DFT results

Task: estimate the r2SCAN with HSE06's shift result for a-Ge24Se32Te44 (remark: a learned potential made the glass; this method failed a lab check: Tauc gap, between like materials).
Answer: calculated Tauc gap 0.914 eV

Task: estimate the r2SCAN + spin-orbit coupling result for antiperovskite Mn3ZnN (space group Pm-3m, no. 221).
Answer: orbital moment μL of Mn with magnetisation parallel to [1 −1 −1] 0.010 Bohr magnetons, orbital moment μL of Zn with magnetisation parallel to [1 −1 −1] -0.003 Bohr magnetons, orbital moment μL of N with magnetisation parallel to [1 −1 −1] -0.003 Bohr magnetons, orbital moment μL of Mn with magnetisation parallel to [110] 0.008 Bohr magnetons, orbital moment μL of Zn with magnetisation parallel to [110] -0.001 Bohr magnetons and orbital moment μL of N with magnetisation parallel to [110] -0.003 Bohr magnetons

Task: estimate the r2SCAN result for La6Ag5Au (space group Cmmm, no. 65).
Answer: main component Vzz of the EFG tensor at Au 1.47 ×10²¹ V/m², Au-site field-gradient asymmetry parameter 0.27, size of the Au NMR quadrupolar coupling CQ 19.5 MHz and highest NQR transition frequency for Au 9.85 MHz

Q: What does r2SCAN+rVV10 give for MgIn2SnAs4 (space group I-42m, no. 121)?
A: The 1D u_rms(Mg) at 298 K is 0.121 Å, the 1D u_rms(In) at 298 K is 0.113 Å, the 1D u_rms(Sn) at 298 K is 0.104 Å and the 1D u_rms(As) at 298 K is 0.105 Å.

Q: What does r2SCAN give for PdPtCu2 (space group P4/mmm)?
A: The main component Vzz of the EFG tensor at Pd is -0.74 ×10²¹ V/m², the size of the Pd NMR quadrupolar coupling CQ is 11.8 MHz, the highest NQR transition frequency for Pd is 3.55 MHz, the main component Vzz of the EFG tensor at Pt is 0.96 ×10²¹ V/m² and the Pt-site field-gradient asymmetry parameter is 0.00.

Task: estimate the HSE06 + spin-orbit coupling result for LiBeP (space group P4/nmm, no. 129).
Answer: undoped c-axis Seebeck coefficient at 900 K 140 uV/K

Task: estimate the r2SCAN+rVV10 result for the tetragonal NbAs(001)/C15 ScNi2(100) interface (remark: the work of separation and contact potential missed their lab checks).
Answer: separation work 2.61 J m⁻² and contact potential difference (CPD) 0.58 eV

Q: What does r2SCAN + spin-orbit coupling give for LaCo2As2 (space group I4/mmm)?
A: The La orbital moment for magnetization along the c axis is -0.007 Bohr magnetons and the local orbital moment on La for spin quantisation along the a axis is -0.012 Bohr magnetons.

Q: What does r2SCAN+rVV10 with HSE06 band edges give for W incorporated on the vanadium sublattice (W_{V}) in V2O3(SeO3)2 (space group P21/c, no. 14) (Wyckoff position 4e (0.04, 0.17, 0.43), at the chemical potential limit most favorable to the defect) (remark: further charges may be stable)?
A: The formation energy (EF = Eg/2) is -0.24 eV.

Task: estimate the r2SCAN + spin-orbit coupling result for Sc2Fe3Ru (space group R-3m).
Answer: Fe orbital moment for magnetization along the c axis 0.046 Bohr magnetons, Ru orbital moment for magnetization along the c axis 0.025 Bohr magnetons, local orbital moment on Fe for spin quantisation along the a axis 0.048 Bohr magnetons and local orbital moment on Ru for spin quantisation along the a axis 0.011 Bohr magnetons

Q: What does r2SCAN give for Li2Sb (space group P-62c, no. 190)?
A: The daylight transmission at 10 nm thickness is 53 %.

Task: estimate the r2SCAN result for Rb6Au2S (space group Pnnm).
Answer: main component Vzz of the EFG tensor at Au 2.04 ×10²¹ V/m², Au-site field-gradient asymmetry parameter 0.53, size of the Au NMR quadrupolar coupling CQ 27.0 MHz and highest NQR transition frequency for Au 14.1 MHz

Q: What does r2SCAN + spin-orbit coupling give for VCr6Mn2 (space group C2/m)?
A: The orbital magnetic moment of manganese with spins along [1 0 −0.39] is 0.006 Bohr magnetons and the m_orb(Mn) for M ∥ b is 0.007 Bohr magnetons.

In the lab, Mg2SiO4 (forsterite, Pnma) shows a bulk modulus of 128.6 GPa (298 K, adiabatic).
Task: estimate the r2SCAN result for dimagnesium silicate (space group I-42d, no. 122).
Answer: hydrostatic pressure coefficient of the energy gap 213 meV/GPa and B 50.9 GPa

Q: What does r2SCAN give for Mg2Rh5AlB2 (space group P4/mbm, no. 127)?
A: The lowest plasmon energy is 18.39 eV and the hyperbolic spectral bandwidth Δ(ħω) is 0.00 eV.

Task: estimate the r2SCAN result for V6FeSi (space group Pm-3, no. 200).
Answer: mean spins by Hirshfeld partitioning (Fe) 1.45 μB